DFT results

Compound & Case & Functional & Remark & Result \\
\hline
pristine W(110) & reaction AlCl3 → AlCl2* + Cl* at a full inhibitor layer of butanethiol (bound by BuSH → C4H9S* + ½ H2; 6.1 per nm²), 1.48 nm² supercell & rev-vdW-DF2//r2SCAN+rVV10 & not checked against measurements; the inhibitors move aside, over an unknown barrier; the top may be a constrained point on the way into the layer & saddle-point energy relative to the isolated reactants 2.65 eV \\
amorphous SiO2 surface with an OH density of 4.1 nm⁻² & reaction O-H* + HfCp(NMe2)3 → O-Hf(C5H5)(NMe2)2* + HNMe2 (HfCp(NMe2)3 = (cyclopentadienyl)tris(dimethylamido)hafnium) at a full inhibitor layer of (dimethylamino)dimethyl(octyl)silane (bound by SiMe2(nOct)(NMe2) + H* → SiC10H23* + C2H7N; 2.8 per nm²), 1.45 nm² supercell & HSE06-D3(BJ)//r2SCAN+rVV10 & not checked against measurements; from a constrained structure, not a true saddle; one patch of a glass that a learned potential made; the slab has a lower form & saddle-point energy relative to the isolated reactants 3.87 eV; surface reaction barrier starting from the adsorbed state 4.95 eV; transition-state energy difference between the inhibited and uninhibited surfaces (inhibited − uninhibited, each at its best site) 5.54 eV \\
bare TiN(100) & reaction Mo(CO)6 → Mo(CO)5* + CO* at a full inhibitor layer of trimethoxy(phenyl)silane (bound by SiPh(OMe)3 → SiC8H11O2* + CH3O*; 1.1 per nm²), 1.78 nm² cell & rev-vdW-DF2//r2SCAN+rVV10 & not checked against measurements; from a constrained structure, not a true saddle & saddle-point energy relative to the isolated reactants -0.83 eV; transition-state energy difference between the inhibited and uninhibited surfaces (inhibited − uninhibited, each at its best site) -0.26 eV \\
amorphous Al2O3 surface with an OH density of 7.2 nm⁻² & reaction MoCl5 → MoCl4* + Cl* at a full inhibitor layer of FC6H4NH2 (bound by FC6H4NH2 + OH* → C6H5NF* + H2O; 3.6 per nm²), 1.11 nm² supercell & rev-vdW-DF2//r2SCAN+rVV10 & not checked against measurements; an unconfirmed saddle; one patch of a glass that a learned potential made; the slab has a lower form & saddle-point energy relative to the isolated reactants 0.64 eV; transition-state energy difference between the inhibited and uninhibited surfaces (inhibited − uninhibited, each at its best site) 2.05 eV \\